DFT results

Crystal  Symmetry  System  Theory  Remark  Result
rhombohedral Au3Cu(10-10)  R-3m, no. 166  8.2 Å film  DFT-PBEsol  -  E_surf 1.2 J m⁻²
triclinic Ca10LiIn  P-1, no. 2  -  DFT-r2SCAN  -  mean nearest-neighbour (NN) distance of lithium for a coordination number of 8 3.428 angstrom
monoclinic In3AlPAs3  Pm, no. 6  Sn incorporated on the Al sublattice, 1 in 4  r2SCAN+rVV10+SOC  doubtful: it includes the strain energy of another functional's geometry  substitution energy E_sub 1.6 eV
tetragonal Sr4BiP2  I-42d, no. 122  Ba incorporated on the Sr sublattice, 1 in 16  DFT-HSE06  -  DOS near E_F (about ±0.4 eV) 0.614 states/eV per atom
Ta3MoVSe10  R3m  neutral Mo-on-Se antisite (site 9 of 10), 45-atom cell  DFT-HSE06  -  net spin magnetisation per cell 9.007 Bohr magnetons; maximum site-projected spin moment 1.343 Bohr magnetons
orthorhombic Pd3Ni3Sn2  Pmmm, no. 47  neutral Ni-on-Pd antisite (next to 4 Ni, 4 Pd and 4 Sn), 32-atom cell, from the pure elements  GAM  doubtful: it includes the strain energy of another functional's geometry  defect formation enthalpy ΔH_f 0.3 eV
monoclinic WMo3Se7Te  Pm, no. 6  neutral W-on-Mo antisite (next to 6 Se), 24-atom cell, from the pure elements  MACE-MPA-0 (machine-learned potential)  doubtful: it includes the strain energy of another functional's geometry  defect formation enthalpy ΔH_f 0.3 eV
Sr3Bi2  P-3m1  (11-20) surface, 8.4 Å film  r2SCAN+SOC  -  computed E_g (direct) 0.308 eV
tetragonal lithium zinc orthophosphate  I-4, no. 82  -  DFT-r2SCAN  -  reciprocal of the direction-averaged inverse hole effective mass 2.794 m₀
VTe2H  R3m  sheet, 3 layers  HISS  -  conduction band minimum below the vacuum level 3.8 eV
tetragonal Ti3Pd5  P4/mmm, no. 123  Sr incorporated on the Ti sublattice (next to 10 Pd and 4 Ti), 1 in 12  DFT-r2SCAN  -  length of lattice vector a 3.316 angstrom; length of lattice vector c 11.57 angstrom; doped-site bond distance d_avg, averaged over the 14 nearest neighbours 3.044 angstrom; per-atom volume change ΔV/V_0 3.228 %
Fr3HCl2  P-3m1  Ba substituting for Fr (next to 3 Cl and 3 H), 1 in 12  DFT-HSE06  -  net spin magnetisation per cell 1 Bohr magnetons; maximum site-projected spin moment 0.035 Bohr magnetons